Simulation summary

compound; space group; method; result
BaSrSb2O4Cl2; Amm2, no. 38; DFT (PBEsol); "hole mass (harmonic mean over directions) 2.643 m_e; shear modulus (Hill average) 25.77 GPa; Young's modulus (Hill average) 66.05 GPa; highest zone-centre vibration of the computed cell 583.1 cm⁻¹; energy of mixing from SrSbO2Cl and BaSbO2Cl in the Cmcm structure 4.157 meV/atom; Poisson's ratio (Hill average) 0.282"
Zr2TiS3Se3; P3m1, no. 156; r2SCAN+rVV10; "hole mass (harmonic mean over directions) 0.228 m_e; shear modulus (Hill average) 25.16 GPa; Young's modulus (Hill average) 61.46 GPa; elastic constant C11 130.8 GPa; elastic constant C12 28.53 GPa"
Al4P3N; P-43m, no. 215; r2SCAN meta-GGA; "hole mass (harmonic mean over directions) 0.418 m_e; highest zone-centre vibration of the computed cell 520.2 cm⁻¹; energy of mixing from AlP and AlN in the F-43m structure 192.5 meV/atom"
MgHgZn2S4; I-42m, no. 121; r2SCAN+D3(BJ); hole mass (harmonic mean over directions) 0.465 m_e
SrAl2O4; Fd-3m, no. 227; DFT-LDA; hole mass (harmonic mean over directions) 2.018 m_e
NaRbBi2Te4; C2; r2SCAN meta-GGA; hole mass (harmonic mean over directions) 2.027 m_e
Sr5MgN2Sb2; I4/mmm, no. 139; HSE06 hybrid DFT; hole mass (harmonic mean over directions) 0.197 m_e
Mg6GeO8; Fm-3m, no. 225; DFT (PBEsol); "hole mass (harmonic mean over directions) 1.128 m_e; shear modulus (Hill average) 106.4 GPa; Young's modulus (Hill average) 256.4 GPa; elastic constant C11 261.9 GPa; elastic constant C12 86.72 GPa"